DFT results

Crystal	Symmetry	Functional	Result
HfGa2Al	I-4m2	r²SCAN	number of electrons in occupied 3p states per Al atom 2.0; Al 3p-band center vs. EF (occupied states) -3.71 eV
triclinic (C4H6O2N2)(C4H4O4)	P-1, No. 2	r2SCAN+rVV10	number of electrons in occupied 2p states per N atom 3.7; occupied N 2p band center relative to the valence band maximum -4.73 eV
Sc4InC2Sb	P-6m2	r²SCAN	number of electrons in occupied 3d states per Sc atom 1.7; number of electrons in occupied 5s states per In atom 1.3; In 5s-band center vs. EF (occupied states) -4.97 eV; number of electrons in occupied 5p states per In atom 2.4; In 5p-band center vs. EF (occupied states) -1.91 eV; number of electrons in occupied 2p states per C atom 3.5
trigonal BaNpTiO6	P-31c, No. 163	r2SCAN+U	number of electrons in occupied 5p states per Ba atom 5.9; occupied Ba 5p band center relative to the valence band maximum -10.50 eV; number of electrons in occupied 6d states per Np atom 1.6; occupied Np 6d band center relative to the valence band maximum -3.55 eV; number of electrons in occupied 5f states per Np atom 3.5; occupied Np 5f band center relative to the valence band maximum -1.58 eV
orthorhombic YSn3	Amm2, No. 38	r²SCAN	number of electrons in occupied 4d states per Y atom 2.2; Y 4d-band center vs. EF (occupied states) -2.21 eV; number of electrons in occupied 5s states per Sn atom 1.5; Sn 5s-band center vs. EF (occupied states) -7.03 eV; number of electrons in occupied 5p states per Sn atom 2.5; Sn 5p-band center vs. EF (occupied states) -2.77 eV
tetragonal BaNiSe2	P4/nmm, No. 129	r²SCAN	number of electrons in occupied 5p states per Ba atom 6.0; Ba 5p-band center vs. EF (occupied states) -13.11 eV; number of electrons in occupied 3d states per Ni atom 8.7; Ni 3d-band center vs. EF (occupied states) -2.29 eV; number of electrons in occupied 4p states per Se atom 5.0; Se 4p-band center vs. EF (occupied states) -2.88 eV
trigonal Hf3VC2As2	P3m1, No. 156	r²SCAN	number of electrons in occupied 5d states per Hf atom 3.0; number of electrons in occupied 3d states per V atom 3.8; V 3d-band center vs. EF (occupied states) -2.12 eV; number of electrons in occupied 2p states per C atom 3.4; C 2p-band center vs. EF (occupied states) -3.46 eV; number of electrons in occupied 4s states per As atom 1.5
orthorhombic NaLiMoO4	Cmcm, No. 63	r²SCAN	number of electrons in occupied 4d states per Mo atom 3.4; occupied Mo 4d band center relative to the valence band maximum -3.37 eV; number of electrons in occupied 2p states per O atom 4.9; occupied O 2p band center relative to the valence band maximum -1.61 eV
BaSrAl	I4mm	r²SCAN	number of electrons in occupied 5p states per Ba atom 6.0; Ba 5p-band center vs. EF (occupied states) -14.35 eV; number of electrons in occupied 3p states per Al atom 3.0; Al 3p-band center vs. EF (occupied states) -1.06 eV
monoclinic C6H14N2O9	C2/c, No. 15	r2SCAN+rVV10	number of electrons in occupied 2p states per C atom 2.2; occupied C 2p band center relative to the valence band maximum -5.58 eV; number of electrons in occupied 1s states per H atom 0.5; occupied H 1s band center relative to the valence band maximum -6.31 eV; number of electrons in occupied 2p states per O atom 4.7; occupied O 2p band center relative to the valence band maximum -3.42 eV
monoclinic Pr3CCl5	C2/c, No. 15	r2SCAN+rVV10	number of electrons in occupied 5d states per Pr atom 1.8; number of electrons in occupied 2p states per C atom 3.1; occupied C 2p band center relative to the valence band maximum -0.46 eV; number of electrons in occupied 3p states per Cl atom 5.4; occupied Cl 3p band center relative to the valence band maximum -4.05 eV
bixbyite-type samaria	-	r²SCAN	number of electrons in occupied 5d states per Sm atom 1.2; occupied Sm 5d band center relative to the valence band maximum -1.78 eV; number of electrons in occupied 2p states per O atom 4.9; occupied O 2p band center relative to the valence band maximum -1.22 eV
HfZrPd4Zn2	P4/mmm	r²SCAN	number of electrons in occupied 3d states per Zn atom 10; Zn 3d-band center vs. EF (occupied states) -7.30 eV
orthorhombic LaScCo10	Pmmm, No. 47	r²SCAN	number of electrons in occupied 5d states per La atom 2.6; La 5d-band center vs. EF (occupied states) -2.77 eV; number of electrons in occupied 4f states per La atom 0.2; La 4f-band center vs. EF (occupied states) -1.88 eV; number of electrons in occupied 3d states per Sc atom 1.9; Sc 3d-band center vs. EF (occupied states) -2.61 eV
tetragonal YCo2Sb2	P4/nmm, No. 129	r²SCAN	number of electrons in occupied 5p states per Sb atom 3.6; Sb 5p-band center vs. EF (occupied states) -4.10 eV
orthorhombic C16H12N2O8Zn	Fdd2, No. 43	r2SCAN+rVV10	number of electrons in occupied 2p states per N atom 2.9; occupied N 2p band center relative to the valence band maximum -6.21 eV; number of electrons in occupied 1s states per H atom 0.7; occupied H 1s band center relative to the valence band maximum -5.24 eV; number of electrons in occupied 3d states per Zn atom 9.9; occupied Zn 3d band center relative to the valence band maximum -3.77 eV